Calculated properties

| Crystal | Symmetry | System | expt. | Theory | Remark | Result |
|---|---|---|---|---|---|---|
| Cu2Ga3 | No. 164 | [0001] axis strained by +2.25%, remaining dimensions unchanged | - | hybrid DFT (HSE06) | - | electronic density of states near the Fermi level (within about 0.2 eV) 0.327 states/eV per atom; E_strain 3.652 meV atom⁻¹; uniaxial stress σ (positive in tension) 3.365 GPa |
| Ru2RhNiAl4 | No. 25 | uniaxial strain ε = -1% along [100] | - | r2SCAN+SOC | - | electronic density of states near the Fermi level (within about 0.2 eV) 0.208 states/eV per atom; E_strain 1.175 meV atom⁻¹; uniaxial stress σ (positive in tension) -2.903 GPa |
| ordered NiS0.5Te0.5 | No. 115 | at the lattice parameters of Cu2STe | - | r2SCAN-L | - | electronic density of states near the Fermi level (within about 0.2 eV) 1.270 states/eV per atom; average v_F 3.253 10⁵ m/s |
| In2Al2N3As | No. 6 | (001)-plane biaxial strain: -3% | - | AM05 | - | electronic density of states near the Fermi level (within about 0.2 eV) 0.137 states/eV per atom |
| ZrNbTi2N4 | No. 25 | at the lattice parameters of ZrNbW2N4 | - | hybrid DFT (HSE06) | - | electronic density of states near the Fermi level (within about 0.2 eV) 0.386 states/eV per atom |
| Hf2TiS2Se4 | No. 156 | - | - | rev-vdW-DF2 | - | electronic density of states near the Fermi level (within about 0.2 eV) 0.128 states/eV per atom |
| Ba3MgO | No. 221 | (001)-plane biaxial strain: -2% | - | DFT (LDA) | - | electronic density of states near the Fermi level (within about 0.2 eV) 0.975 states/eV per atom; E_strain 2.854 meV atom⁻¹; average in-plane stress (tensile positive) -0.881 GPa |
| hexagonal Fe3Sn | - | - | ordered moment = 2.27 μB (D0_19, for Fe, 77 K) | HSE12s | doubtful: the cells may be in different spin or electronic states, so their differences needn't come from the stated change | electronic density of states near the Fermi level (within about 0.2 eV) 0.367 states/eV per atom; degree of spin polarisation around E_F -42.11 %; maximum local spin moment 3.296 μB |
| ScAlSi | No. 139 | - | - | DFT-PBEsol | - | electronic density of states near the Fermi level (within about 0.2 eV) 0.423 states/eV per atom; isotropic shear modulus μ (Hill approximation) 55.71 GPa; VRH Young's modulus 141.4 GPa; elastic stiffness coefficient c11 172.1 GPa; elastic stiffness coefficient c12 89.04 GPa; elastic stiffness coefficient c13 39.56 GPa |
| ZrCuGe2 | No. 129 | - | - | vdW-DF3-opt1 | - | electronic density of states near the Fermi level (within about 0.2 eV) 0.422 states/eV per atom |
| BaGaSi | No. 47 | - | - | DFT-PBEsol | - | electronic density of states near the Fermi level (within about 0.2 eV) 0.499 states/eV per atom; direction-averaged Drude plasma frequency 3.164 eV; direction-averaged ρλ 23.26 10⁻¹⁶ Ω m² |
| WMoTiC3 | No. 174 | - | - | HISS | - | electronic density of states near the Fermi level (within about 0.2 eV) 0.533 states/eV per atom |
| Sr2Cu2CdO2Se2 | I4/mmm | on the lattice of Sr2Cu2ZnO2Se2 | - | DFT-PBEsol | - | electronic density of states near the Fermi level (within about 0.2 eV) 0.035 states/eV per atom |
| AgAuS2 | No. 12 | - | - | r2SCAN-L | - | electronic density of states near the Fermi level (within about 0.2 eV) 0.107 states/eV per atom |
| Sc2ZnAl | No. 123 | (110)-plane biaxial strain: +2% | - | r2SCAN+D3(BJ) | - | electronic density of states near the Fermi level (within about 0.2 eV) 0.580 states/eV per atom; average v_F 3.863 10⁵ m/s; E_strain 9.120 meV atom⁻¹; average in-plane stress (tensile positive) 3.728 GPa |
| Li2OsCl6 | R-3 | - | - | r2SCAN+D3(BJ) | doubtful: the run may have ended in a false, metastable or unconverged electronic or spin state | electronic density of states near the Fermi level (within about 0.2 eV) 0.500 states/eV per atom; degree of spin polarisation around E_F -100 % |
| VCu | No. 51 | - | - | DFT-PBEsol | - | electronic density of states near the Fermi level (within about 0.2 eV) 0.759 states/eV per atom; average v_F 3.518 10⁵ m/s; direction-averaged Drude plasma frequency 4.922 eV; direction-averaged ρλ 8.896 10⁻¹⁶ Ω m² |
| LaNi5Al2 | I4/mmm | - | - | DFT (LDA) | - | electronic density of states near the Fermi level (within about 0.2 eV) 0.420 states/eV per atom |
| CoAgTe4 | No. 10 | - | - | BLYP | - | electronic density of states near the Fermi level (within about 0.2 eV) 0.465 states/eV per atom |
| YRh2Sn | No. 139 | - | - | DFT (r2SCAN) | - | electronic density of states near the Fermi level (within about 0.2 eV) 0.370 states/eV per atom; average v_F 5.760 10⁵ m/s |
| TaNiSi | P-62m | - | - | DFT-PBEsol | - | electronic density of states near the Fermi level (within about 0.2 eV) 0.748 states/eV per atom; isotropic shear modulus μ (Hill approximation) 121.5 GPa; VRH Young's modulus 309.7 GPa; elastic stiffness coefficient c11 370.3 GPa; elastic stiffness coefficient c12 145.0 GPa; elastic stiffness coefficient c13 171.9 GPa |
| Ga3BN2P2 | No. 156 | at the lattice parameters of Al3BN2P2 | - | vdW-DF-cx | - | electronic density of states near the Fermi level (within about 0.2 eV) 0.057 states/eV per atom |
| Nb7Ir | I4/mmm | - | - | DFT-PBEsol | - | electronic density of states near the Fermi level (within about 0.2 eV) 0.672 states/eV per atom; isotropic shear modulus μ (Hill approximation) 79.51 GPa; VRH Young's modulus 211.8 GPa; elastic stiffness coefficient c11 308.5 GPa; elastic stiffness coefficient c12 182.1 GPa; elastic stiffness coefficient c13 143.2 GPa |
| CrB-type HfAl | Cmcm | - | - | WC | - | electronic density of states near the Fermi level (within about 0.2 eV) 0.576 states/eV per atom; average v_F 4.672 10⁵ m/s |